Computed values

According to rVV10, neutral antisite tin on the palladium sublattice in SnPdS4 in C2/m, No. 12 (36 atoms per supercell, pure elements as reference) has an energy of formation of -0.46 eV.

At the LAK level, a neutral vacancy on the cadmium sublattice in ordered Mg0.25Cd0.25Zn0.5O in I-42m, No. 121 (32 atoms per supercell, pure elements as reference) (remark: doubtful: it includes the strain energy of another functional's geometry) shows an energy of formation of 5.02 eV.

According to r²SCAN+SOC, a neutral Sb vacancy in Sr2SbSnAs in P-1 (30-atom cell, from the pure elements) (remark: doubtful: it includes the strain energy of another functional's geometry) has an energy of formation of 1.66 eV.

At the mBEEF level, a neutral oxygen self-interstitial in AlScLu2O6 in R3, No. 146 (40 atoms per supercell, pure elements as reference) (remark: doubtful: it includes the strain energy of another functional's geometry) shows an energy of formation of 0.55 eV.

According to DFT (LDA), neutral interstitial hydrogen in cadmium diarsenide in P41212, No. 92 (As-rich environment, 24 atoms per supercell) (remark: doubtful: it includes the strain energy of another functional's geometry) has an energy of formation of 0.80 eV.

According to DFT (r2SCAN), a neutral vacancy on the nitrogen sublattice (site 2 of 3) in Al4In2N3P3 in P3m1, No. 156 (48 atoms per supercell, pure elements as reference) has an energy of formation of 2.57 eV.

According to r²SCAN+SOC, neutral antisite indium on the zirconium sublattice (site 2 of 5) in ordered Zr3In0.75Ga0.25 in P4/mmm, No. 123 (32 atoms per supercell, pure elements as reference) (remark: doubtful: it includes the strain energy of another functional's geometry) has an energy of formation of -0.43 eV.

At the PET-OMAD-S (machine-learned potential) level, a neutral vacancy on the niobium sublattice (next to 13 Nb and 1 V) in VNb7 in I4/mmm, No. 139 (V-rich environment, 32 atoms per supercell) shows an energy of formation of 2.50 eV.